Formula; Space group; System; Functional; Remark; Result
a-In-Ga-O (In:Ga = 3:1) containing an H_i defect; -; sample-averaged value; HSE06 (relaxed in HSE06) + transition-state theory with r2SCAN prefactors; "a learned potential made the glass; the activation energy is too high, to judge by measurements"; Arrhenius Ea of defect diffusivity D, charge +1, 100–400 °C 1.21 eV
gas-phase ligand exchange Pt(acac)2 + SiH2Cl2 → Pt(acac)Cl + SiH2ClOC(CH3)(CHC(CH3)(O)); -; acac: acetylacetonate; r2SCAN-D4//ωB97X-D3(BJ); not checked against measurements; 298 K reaction enthalpy 148.3 kJ mol⁻¹
the gas-phase ion-pair formation e⁻ + Zn(iPr)2 → Zn(iPr)⁻ + iPr⁺ + e⁻; -; -; CCSD(T)//ωB97X-D3(BJ); not checked against measurements; thermochemical threshold at 0 K 9.27 eV
aqueous conversion of [Ga(H2NSO3)(H2O)5]²⁺ (octahedral, singlet, ligand bound by 1 sulfuryl O) to [Ga(H2NSO3)(H2O)5]²⁺ (octahedral, singlet, ligand bound by 1 amide N); -; ligand, in any protonation state: sulfamate; ωB97M-V/SMD//B3LYP-D4 with no outer waters; not checked against measurements; standard Gibbs free energy change at 25 °C 7.9 kJ mol⁻¹
gaseous SiF3(Me-amd); -; name: (N,N'-dimethylacetamidinato)trifluorosilane; ωB97M-V//ωB97X-D3(BJ); the ion is at best metastable; "C(2p) character of the attached electron's orbital at the anion's equilibrium geometry 45 %; N(2p) character of the attached electron's orbital at the anion's equilibrium geometry 25 %; H(1s) character of the attached electron's orbital at the anion's equilibrium geometry 10 %; C(2s) character of the attached electron's orbital at the anion's equilibrium geometry 6 %; fraction of the relaxed anion's excess-electron orbital outside the occupied free-atom shells 8 %; rms radius of the added electron's orbital at the anion equilibrium geometry 1.9 Å"
atomic N adsorbed on hydroxylated monoclinic HfO2(-111), with 2.3 terminal OH, 2.3 bridging OH and 2.3 H2O per nm²; -; areal density of adsorbates: 0.76 nm⁻²; rev-vdW-DF2//r2SCAN+rVV10; "not checked against measurements; at best metastable, as a reacted form is lower in r2SCAN+rVV10; a bond of the surface opens"; "adsorption energy, defined as E(adsorbate/surface) − E(surface) − E(free adsorbate) -1.86 eV; E_ads (vs. ½ N2) 3.29 eV"
amorphous SrTiO3; -; reaction Ti-O + H2O → Ti-OH + H-O of one molecule with one Ti-O bond, mean over 3 typical bonds; r2SCAN+rVV10; "this method missed its lab check on reaction energies; a learned potential made the glass; the search is unsure in glasses with a metal; at some sites the attacked bond doesn't fully break"; energy of reaction from the separated gas molecule and glass, negative when energetically favored -0.26 eV
gas-phase electron-impact dissociative ionization e + SiH(NH2)3 → Si(NH2)3⁺ + H + 2e; -; -; ωB97M-V//ωB97X-D3(BJ); not checked against measurements; thermochemical threshold at 0 K 9.31 eV
ZrSiO4; I41/amd; interstitial W, with the pure elements as reservoirs; rev-vdW-DF2 with HSE06 band edges; "a lower state may be missing; not checked against measurements"; "formation energy for EF in the middle of the band gap 6.31 eV; preferred defect charge q with the electron chemical potential at mid-gap 2 e"
tetragonal GeO2; -; Mn incorporated on the Ge sublattice, energetically preferred configuration in each charge state; HSE06; "the supercell may bias an open shell's anisotropy; not checked against measurements"; "change in defect formation energy at -1.5% volumetric strain under hydrostatic deformation, charge state -1, Fermi level at the VBM 136 meV; change in defect formation energy at +1.5% volumetric strain under hydrostatic deformation, charge state -1, Fermi level at the VBM -132 meV; change in defect formation energy at -2% biaxial strain in the (001) plane for charge state -1, with the Fermi level at the VBM 327 meV; change in defect formation energy at +2% biaxial strain in the (001) plane for charge state -1, with the Fermi level at the VBM -269 meV; strain-induced shift in formation energy for charge state q = -1 with EF at the valence band maximum, uniaxial stress along [100], ε = -1% 46 meV; strain-induced shift in formation energy for charge state q = -1 with EF at the valence band maximum, uniaxial stress along [100], ε = +1% -36 meV"
the aqueous cleavage of the Si-Ge bond of SiH3-GeH3 (a cluster model of SiGe) by HF; -; 3 further explicit waters, etchant at 1 mol/L, an alternative to the lowest path found, associative path; r2SCAN-D4/SMD//B3LYP-D4; "this method missed its lab check; rough, as a constrained structure stands in for a saddle; ωB97M-V's barriers for Ge and SiGe are far above those from measured etch rates"; Gibbs free energy of activation ΔG‡ at 25 °C for the greatest climb from the reactants or any previously reached minimum 86.9 kJ mol⁻¹
a-Al2O3 with F coverage of 7.2 nm⁻²; -; "surface F atom (bonded to 2 Al; 0.1 Å above the adsorbate-free surface's top heavy atom) beside intact adsorbed BCl3, adsorbed at an areal density of 0.90/nm²"; HSE06 ΔSCF on r2SCAN+rVV10 geometries; "its lab check passed, but had no case like this; one small patch, and a learned potential made the glass; the surface is metastable, as it has a lower form; partly dissociated, with a bond stretched by over 18%; at best metastable, as a reacted form is lower; a bond of the surface opens"; F 1s core-level binding energy (CLBE, from the surface's pre-adsorption vacuum level, aligned to one measured peak) 692.58 eV
diamond cubic Si; Fd-3m; B on Si's site next to interstitial Si, charge 0, spin 1/2, about Cs symmetry, nucleus: Si with 1 B at 1.98 Å and 3 Si at 2.36 to 2.53 Å, part of the defect, 1.98 Å from the atom with the most spin; HSE06; "this charge is never the stable one; the isotropic part lacks core polarization"; "isotropic hyperfine interaction with the ²⁹Si nucleus -28.9 MHz; ²⁹Si dipolar hyperfine coupling T (A∥ = a_iso + 2T) -11.8 MHz"
clean (100)-oriented TiN surface; -; "reaction [C4H9S]* + Ru(dmbd)(CO)3 → [C4H9S]Ru(dmbd)(CO)2* + CO (Ru(dmbd)(CO)3 = tricarbonyl(2,3-dimethylbutadiene)ruthenium) at a full inhibitor layer of butanethiol (bound by BuSH → C4H9S* + ½ H2; 5.6 per nm²), 1.78 nm² surface unit cell, gas-phase pressure of 10 Pa"; transition-state theory on rev-vdW-DF2//r2SCAN+rVV10; "not checked against measurements; from a constrained structure, not a true saddle; its electronic state is in doubt; the final products' energy is unknown; the reference layer relaxed to a lower form; with estimated vibrations"; "log10 of the net turnover frequency in s⁻¹ at 150 °C, neglecting competing reactions -64.7; log10 of the net turnover frequency in s⁻¹ at 250 °C, neglecting competing reactions -53.0; log10 of the net turnover frequency in s⁻¹ at 350 °C, neglecting competing reactions -45.0"
interstitial H near the interface of amorphous HfO2 on amorphous InGaZn4O7; -; 1.1 Å into the amorphous InGaZn4O7 from interface 1, bonded to 1 O at charge +1, bonded to 1 Hf + 1 Zn at charge -1; HISS; "one site in one model; one charge is only metastable; the glass itself may hold the carrier; the same calculation in HSE06 missed its lab check"; (+1/-1) charge transition level above the a-InGaZn4O7 VBM 3.85 eV
gas-phase reaction MoOF4 + SiH(NH2)3 → MoH(O)F3 + SiF(NH2)3; -; "second reactant: a molecular model of a hydride on nitride; surface modeled: silicon nitride"; transition-state theory with Eckart tunneling on CCSD(T)//ωB97X-D3(BJ); "not checked against measurements; another of the model's groups binds in the highest saddle, which may lie too low; its basis overbinds saddles with such heavy atoms, so the barrier is probably too low"; "log₁₀[k∞(100 °C)/(cm³ molec⁻¹ s⁻¹)] -18.8; log₁₀[k∞(200 °C)/(cm³ molec⁻¹ s⁻¹)] -18.3; log₁₀[k∞(300 °C)/(cm³ molec⁻¹ s⁻¹)] -18.0; log₁₀[k∞(400 °C)/(cm³ molec⁻¹ s⁻¹)] -17.7"
Cu2O(100) surface bearing 5.6 bridging OH groups per nm², representing the native oxide of copper; -; "reaction SiMe2(NMe2)2 → SiMe2(NMe2)* + NMe2* (with further changes of bonds; SiMe2(NMe2)2 = bis(dimethylamino)dimethylsilane), 1.43 nm² surface unit cell, gas-phase pressure of 10 Pa"; transition-state theory on r2SCAN+rVV10; "this method missed its lab check on sticking probabilities; other bonds change too; the saddle covers only part of the step; with estimated vibrations"; "log10 of the net turnover frequency in s⁻¹ at 150 °C, neglecting competing reactions -9.2; log10 of the net turnover frequency in s⁻¹ at 250 °C, neglecting competing reactions -8.0; log10 of the net turnover frequency in s⁻¹ at 350 °C, neglecting competing reactions -7.2; log10 of the net turnover frequency in s⁻¹ at 450 °C, neglecting competing reactions -6.6"
reaction 7/2 [AlH(CH3)2]2(g) + TiF4(g) → TiAl2(s) + 4 Al(CH3)2F(g) + AlH2(CH3)(g) + 5 CH4(g); -; -; optB88-vdW//rev-vdW-DF2; this method missed its lab check, putting depositions too far uphill; "electronic energy of reaction -1.05 eV; ΔG at 200 °C with each gas at 1 bar -4.38 eV; ΔG at 300 °C with each gas at 1 bar -5.09 eV; ΔG at 400 °C with each gas at 1 bar -5.80 eV"
Cl-covered Cu(111) surface (atomic Cl adlayer); -; slab cell with a surface area of 0.9 nm²; rev-vdW-DF2; -; "adlayer formation energy per adsorbate at 1.1/nm², with gas-phase Cl2 as the reference state -1.97 eV; adlayer formation energy per adsorbate at 3.3/nm², with gas-phase Cl2 as the reference state -1.98 eV; adlayer formation energy per adsorbate at 4.4/nm², with gas-phase Cl2 as the reference state -1.99 eV; adlayer formation energy per adsorbate at 5.5/nm², with gas-phase Cl2 as the reference state -1.98 eV; adlayer formation energy per adsorbate at 6.7/nm², with gas-phase Cl2 as the reference state -1.95 eV; adlayer formation energy per adsorbate at 7.8/nm², with gas-phase Cl2 as the reference state -1.89 eV"
wurtzite AlN; P63mc; C on N's site next to Ge on Al's site, charge +1, Cs symmetry; HSE06 at r2SCAN's lattice; -; bond length r(C–Ge) in the defect centre 1.886 Å
gaseous CdMe; -; name: methylcadmium; binary-encounter-Bethe (BEB) theory on Hartree-Fock orbitals with an ωB97M-V threshold; not checked against measurements; "peak electron-impact TICS 7.88 Å²; electron energy at which the ionization cross section peaks 69 eV"
dissociation of adsorbed Al(Me-amd)Cl2 into adsorbed AlCl2 and adsorbed Me-amd on the Al/Sc-terminated (111) surface of Al3Sc; -; Me-amd: N,N'-dimethylacetamidinate; RPBE//rev-vdW-DF2; -; TS energy vs. gas-phase reactant 0.51 eV
asymmetric Σ23 high-angle grain boundary of bcc Mo, (5 -14 3)/(-5 -13 6), 40.5°, hosting an O interstitial; -; site 63 of 86, sorted from most to least stable with an ML potential, 0.66 solute atoms nm⁻²; PBEsol; "not checked against measurements; it moved off that site as it relaxed"; E_seg relative to the most stable site in bulk Mo (negative if bound) -1.52 eV
OH-terminated α-cristobalite SiO2(101) with 4.9 OH nm⁻² as single silanols; -; "reaction O-AlMe2* + OH → O-AlMe(CH2)* + H2O (hydrogen abstraction by a radical; following O-H* + AlMe3 → O-AlMe2* + CH4; the grafted Al is bonded to one O and one OH of the surface), A_cell = 1.63 nm²"; r2SCAN+rVV10; -; Δμz per cell (z outward, surface after the step minus surface before, any gaseous product removed) 0.03 e Å